{"formula": "hydroxylated (101) face of α-cristobalite SiO2 with 4.9 OH nm⁻² present as single silanols", "case": "band of the antisymmetric deformation of CH3 bonded to C (mixed with the scissor of CH2 bonded to C and N; 4 modes per cell) at the reacting site after the step O-H* + SiMe3(NEt2) → O-SiMe2(NEt2)* + CH4, 1.6 nm² cell", "xc": "r2SCAN+rVV10", "remark": "such values missed their lab check in r2SCAN+rVV10; the product may have lower forms", "harmonic frequency ω of the band's lowest-frequency mode [cm⁻¹]": 1473, "highest harmonic frequency in the band [cm⁻¹]": 1487, "harmonic wavenumber for polarization perpendicular to the surface [cm⁻¹]": 1476, "harmonic frequency ω as probed by a surface-parallel IR field [cm⁻¹]": 1481}